Crystal & Space group & System & Method & Remark & Effective mass of electrons [m_0] \\
\hline
LiCdPS4 & I-4 & - & HSE06 & - & 1.69 \\
Ti$_{2}$Pb$_{3}$O$_{5}$F$_{4}$ & I4/mmm & at a pressure of 8 GPa & GGA-PBEsol & - & 0.60 \\
Cs2PbF2Br4 & I4/mmm & on the lattice of Cs2PbF2Cl4 & GGA-PBEsol & - & 0.32 \\
ScGeNO$_{2}$ & Imma & - & r²SCAN & - & 0.90 \\
TiSnPt2S8 & C2/m & - & GFN1-xTB (tight binding) & doubtful & 0.92 \\
C$_{28}$H$_{10}$F$_{8}$S$_{4}$ & P2$_{1}$/c & - & r²SCAN+D3(BJ)+SOC & - & 4.03 \\
SrSbVO$_{5}$ & P-1 & ε$_{biax}$ = -3% in the (100) plane & LDA & - & 2.13 \\
NaNCO & Cm & on the lattice of AgNCO & LDA & - & 0.67 \\
LiNbRhIn & F-43m & - & GGA-PBEsol & - & 0.30 \\
ZrAg$_{2}$MgSe$_{4}$ & I-4 & keeping the MgAg$_{2}$TiSe$_{4}$ lattice & r²SCAN & - & 0.71 \\
ZnSiCl6 & R-3 & - & GGA-PBEsol & - & 0.51 \\
Cd$_{2}$GeTe$_{4}$ & I-42m & - & GGA-PBEsol & doubtful & 0.62 \\
AgCaAsS$_{4}$ & I-4 & - & MVS & - & 1.83 \\
ordered MgSb$_{0.5}$As$_{1.5}$ & Cmc2$_{1}$ & at a pressure of 1.5 GPa & HSE06 & - & 0.36 \\
ordered Ga$_{0.5}$Sc$_{0.5}$N & P-3m1 & - & LDA & - & 0.24 \\
CsHgTlCl6 & P312 & - & HSE06 & - & 0.85 \\
fluorite calcium fluoride & - & +3% equibiaxial strain in (110), other strain components zero & HSE06 & - & 0.55 \\
Ag$_{3}$AsS$_{3}$Te & R3m & - & TASK & - & 1.25 \\
LaY$_{3}$Ge$_{2}$Mo$_{2}$O$_{16}$ & C2 & ε$_{biax}$ = +1.5% in the (010) plane & r²SCAN & doubtful & 2.59 \\
C$_{4}$H$_{4}$N$_{8}$O$_{2}$ & P2$_{1}$/c & - & HSE06+D3 & - & 5.09 \\
ZnHgMg$_{2}$S$_{4}$ & R3m & - & GGA-PBEsol & - & 0.15 \\
Sn$_{2}$Ir$_{2}$SeS & Pc & ε$_{biax}$ = +2.4% in the (010) plane & GGA-PBEsol & - & 1.95 \\
GaB$_{4}$As$_{3}$PSb & P1 & at a pressure of 6 GPa & mTASK & doubtful & 0.28 \\
Al$_{2}$Ga$_{6}$Se$_{5}$S$_{3}$ & P3m1 & ε$_{biax}$ = +3% in the (0001) plane & HSE06+D3 & - & 0.19 \\
Tb$_{2}$Ba$_{3}$O$_{5}$Cl$_{2}$ & I4/mmm & - & r²SCAN & - & 0.63 \\
B$_{7}$P$_{3}$As$_{2}$Sb$_{2}$ & R3m & - & TASK & - & 0.33 \\
WMg$_{2}$O$_{5}$ & Cmcm & - & r²SCAN & - & 1.33 \\
C$_{22}$H$_{24}$S$_{2}$ & P-1 & at a pressure of 3 GPa & r²SCAN+rVV10 & - & 3.67 \\
Pd$_{2}$GeS$_{6}$ & C2/m & - & rev-vdW-DF2 & - & 0.73 \\
ZnCdPb$_{2}$O$_{2}$S$_{2}$ & P3m1 & - & TASK & doubtful & 0.41 \\
NbBiSn$_{2}$O$_{6}$ & R3 & uniaxial [11-20] strain of +4.5% & HSE06 & - & 1.02 \\
CdAt$_{2}$ & R-3m & - & r²SCAN+rVV10+SOC & - & 0.11 \\